r2SCAN+rVV10 predicts that the etch step (*O)Si(OH)3 + H2O(g) + H2O(g) → *OH + H2O(g) + Si(OH)4(g) (H2O breaking the last Si-O back bond, with a second H2O as the proton's relay; once the site has reacted with 2 H2O) on α-quartz SiO2(10-10) with 7.6 vicinal silanols per nm² (1.31 nm² cell) (remark: this method missed its lab check on barriers; a higher saddle may lie on the way; other bonds change too) has a ΔE‡ relative to the adsorbed reactants of 1.51 eV, a TS energy relative to isolated reactants of 0.09 eV and an E(TS) − E(adsorbed products) of 1.06 eV.
r2SCAN+rVV10 predicts that the etch step (*Ge)2(*GeI)GeI + H2O(g) → (*Ge)2GeI(OH) + *GeHI (H2O breaking the Ge-Ge dimer bond) on Ge(100)-(2×1) slab fully I-capped at the dimers, one I per dimer atom (1.28 nm² supercell) (remark: this method missed its lab check on barriers) has an intrinsic barrier from the adsorbed state of 2.09 eV, a transition state energy with respect to the separated reactants of 1.88 eV and an Eb,rev of 0.79 eV.
rev-vdW-DF2//r2SCAN+rVV10 predicts that the etch step (*Si)2(*SiF)SiF → the surface without it + SiF2(g) (SiF2 leaving, with its neighbour's F; doped with As; As in place of a subsurface Si, two bonds from the site) on F-Si(100) surface (2×1, 1 F on each dimer atom) (cell area 1.18 nm²) (remark: r2SCAN+rVV10 missed its lab check on barriers; a state is metallic, and so sensitive to the k-mesh; for the first to leave a perfect terrace; for very heavy doping, and the dopant's effect is uncertain by about 0.1 eV; the saddle may be that of another motion) has an Ea of 3.26 eV, a reverse barrier from an intermediate of 0.87 eV and an overall barrier height (greatest energy of any state above any preceding one, desorption steps included) of 3.62 eV.